formula  symmetry  case  functional  remark  result
aqueous-phase deprotonation step [PtCl3(OH)(H2O)2] → [PtCl3(OH)2(H2O)]⁻ + H⁺  -  -  r2SCAN-D4/SMD//B3LYP-D4 with no outer waters and a literature proton hydration energy  the same calculation in ωB97M-V/SMD missed its lab check; the method's mean absolute error on like measurements is 4.0 log units; a species may have a lower form  pKa (25 °C) 0.6
an isolated pair of neutral Be and Sr atoms  -  lowest electronic state found, spin-unrestricted  scalar-relativistic r2SCAN  -  net number of unpaired electrons at 0.1 Å 4; net number of unpaired electrons at 0.125 Å 4; net number of unpaired electrons at 0.15 Å 4; net number of unpaired electrons at 0.2 Å 4; net number of unpaired electrons at 0.25 Å 4; net number of unpaired electrons at 0.3 Å 4
beta-Si3N4  No. 176  Al atom occupying a Si lattice site (Al_Si), net spin 1 μB at charge 0 and 0 μB at charge -1  DD-r2SCAN  from an extrapolated curve; such values missed their lab check  E_rel (q = 0, from the q = -1 geometry) 0.84 eV; Huang–Rhys S of the final charge state 0 after a vertical transition at the geometry of charge state -1 12
gaseous MoO2Cl(NEt2)  -  name: chloro(diethylamido)dioxomolybdenum  PBE0-D3(BJ)//ωB97X-D3(BJ)  not checked against measurements; the ion is at best metastable  adiabatic ionization energy (AIE) 8.70 eV
Mo  Im-3m  r2SCAN structure  LAK + Boltzmann transport with a constant mean free path  the same calculation in r2SCAN missed its lab check; the mean Hall coefficient's sign depends on the scattering that is assumed  low-field ordinary Hall constant at 295 K (positive if hole-like) -0.045 ×10⁻¹⁰ m³/C
a-In-Sn-O with an In:Sn atomic ratio of 1:1  -  -  HISS  a learned potential made the glass; not checked against measurements; larger cells give narrower gaps  calculated bandgap with tail states included 3.02 eV
the reaction SiCl3F* → SiCl3* + F* on Si-terminated IrSi(011) (axes b < a < c)  -  -  RPBE//rev-vdW-DF2  the path may rise further; only an estimate, as no saddle converged; further bonds break past the saddle; the reactant is unbound in this method, so this means little  Ea from the adsorbed reactant 1.06 eV
am-Ga2O3  -  O atom (neighbours Ga at 1.82 Å (which has 4 O), Ga at 1.87 Å (5 O), Ga at 1.94 Å (5 O); 3.14 Å from the defect) at an O vacancy (charge +2; the missing O was bonded to 3 Ga; nearest metals Ga at 1.8 Å, Ga at 2.2 Å, Ga at 2.4 Å, Ga at 2.4 Å and Ga at 3.2 Å), 1 eV broadening, energy scale calibrated to ZnO's measured peak  r2SCAN with half a core hole  such values missed their lab check; a learned potential made the glass; includes a lasting rearrangement of the glass  onset energy of the oxygen K-edge NEXAFS spectrum at the 0.25 Mb level 533.00 eV; intensity-weighted mean energy of the O K-edge absorption (528–548 eV) 539.47 eV; photon energy of the 1st of 3 absorption maxima at the oxygen K edge 536.5 eV; absorption peak position E_peak at the O K edge (peak 2 of 3) 540.8 eV; position of the 3rd of 3 oxygen K-edge X-ray absorption peaks 543.1 eV
Si-terminated TiSi(210) (lattice constants b < c < a) with adsorbed TiI3  -  -  detailed balance with unit sticking on r2SCAN+rVV10//rev-vdW-DF2  the same calculation in rev-vdW-DF2 missed its lab check on binding energies  log10(kd/s⁻¹) for desorption at 200 °C -19.9; log10(kd/s⁻¹) for desorption at 300 °C -13.3; log10(kd/s⁻¹) for desorption at 400 °C -8.7
amorphous WO3 slab with a surface OH density of 4.1 per nm², modeling the native oxide on tungsten  -  reaction O-[C3H9Si]* + Hf(NMe2)4 → O-Hf(NMe2)3* + [C3H9Si]NMe2 (Hf(NMe2)4 = tetrakis(dimethylamido)hafnium) at a full inhibitor layer of (dimethylamino)trimethylsilane (bound by SiMe3(NMe2) + H* → SiC3H9* + C2H7N; 2.7 per nm²), less one molecule per cell,, 1.46 nm² cell  optB88-vdW//r2SCAN+rVV10  not checked against measurements; one patch of a glass that a learned potential made  energy of the adsorbed products relative to the separated reactants -0.10 eV; reaction energy from the separated reactants to the separated products -0.84 eV
alpha-quartz SiO2  P3221  Ir on Si's site, charge -3, spin 1, about C1 symmetry, nucleus: O with 1 Si at 1.56 Å and 1 Ir at 2.18 Å, 2.18 Å from the atom with the most spin  r2SCAN on HSE06 geometries  the ground state is unsure; in a test radical the isotropic part was over 25% off the all-electron value  isotropic hyperfine interaction with the oxygen-17 nucleus -63.2 MHz; ¹⁷O dipolar hyperfine coupling T (A∥ = a_iso + 2T) -9.84 MHz
fragmentation of Ta(CH3CH(CH2)CH3)(CH3)3Cl into Ta(CH3)3Cl and CH3CH(CH2)CH3 (all adsorbed) on the aluminum-terminated (110) facet of Al3Ta  -  -  optB88-vdW//rev-vdW-DF2  the same calculation in rev-vdW-DF2 missed its lab check  Ea from the adsorbed reactant 0.44 eV
one aluminum atom on a suspended hexagonal BN single layer with a four-atom nanopore centred on a missing B site, its three neighbours also missing  -  where it lands  r2SCAN+rVV10  this method missed its lab check  d⊥ from the sheet mid-plane 1.73 angstrom
gaseous HfCp2F  -  name: bis(cyclopentadienyl)fluorohafnium  ωB97M-V without VV10//ωB97X-D3(BJ)  not checked against measurements  rotationally averaged electronic polarisability in the static limit 20.7 Å3
amorphous InGaZnO4 with a low mass density of 5.24 g cm⁻³  -  Ga atom (bonded to 4 O; 3.65 Å from the defect) at an O vacancy holding two H (charge 0; as two H on metals; the missing O was bonded to 2 Ga and 1 Zn; nearest metals Ga at 1.7 Å, Ga at 1.9 Å, Zn at 3.4 Å, In at 3.9 Å and Ga at 4.1 Å)  HSE06 on r2SCAN geometries  such values missed their lab check; a learned potential made the glass  ⁷¹Ga quadrupole coupling constant (C_Q) -10.7 MHz
Ca-doped polar orthorhombic (Pca2_1) ZrO2 with Ca on 3.12% of cation sites, compensating vacancies on 1.56% and uncompensated vacancies on 1.56% of the O sites  -  stress-free, one quasi-random Zr31CaO62 cell  r2SCAN+rVV10  not checked against measurements  a-axis lattice constant 5.269 angstrom; cell length b 5.061 angstrom; unit-cell parameter c 5.097 angstrom